Calculated properties

gaseous TiFCl2⁻, triplet, anion of: dichlorofluorotitanium / ωB97M-V//ωB97X-D3(BJ) (remark: the singlet is spin-contaminated, so the true gap may differ much) / E(singlet) − E(triplet): 0.20 eV
gaseous MoH5⁻, triplet, anion of: molybdenum pentahydride / B2GP-PLYP-D3(BJ)//ωB97X-D3(BJ) (remark: the singlet is spin-contaminated, so the true gap is probably about twice this) / E(singlet) − E(triplet): 0.30 eV